We ran PET-MAD-S 1.6 (machine-learned potential) on Ta2Nb2PN3 in C2, no. 5 and found that its Voigt–Reuss–Hill shear modulus is 173.0 GPa, its Young's modulus (Voigt–Reuss–Hill average) is 426.9 GPa, its highest Gamma-point phonon wavenumber of the calculated cell is 570.2 cm^-1, its TaNbP2–TaNbN2 mixing energy (Imm2 endmembers as reference) is 274.9 meV per atom, its isotropic Poisson ratio (VRH) is 0.234 and its longitudinal sound velocity vl (polycrystalline) is 6.853 km/s. We ran r²SCAN on sinoite (Si2N2O) and found that its Voigt–Reuss–Hill shear modulus is 101.9 GPa and its Young's modulus (Voigt–Reuss–Hill average) is 244.5 GPa. In experiments on Si2N2O (Cmc21), the shear modulus is 92 GPa (ceramic, hot-pressed) and the Young's modulus is 222 GPa (ceramic, hot pressed with 5 wt% MgO, 99% dense). When Sc2GeSiO7 in Cm is calculated with GGA-PBEsol, the Voigt–Reuss–Hill shear modulus is 59.16 GPa, the Young's modulus (Voigt–Reuss–Hill average) is 156.7 GPa, the isotropic Poisson ratio (VRH) is 0.325, the longitudinal sound velocity vl (polycrystalline) is 7.719 km/s, the aggregate shear-wave velocity VS is 3.933 km/s and the Debye temperature from elastic constants is 574.0 K. We ran PET-MAD-S 1.6 (machine-learned potential) on Y2Al3As2 in C2/m, no. 12 and found that its Voigt–Reuss–Hill shear modulus is 45.46 GPa and its Young's modulus (Voigt–Reuss–Hill average) is 113.8 GPa.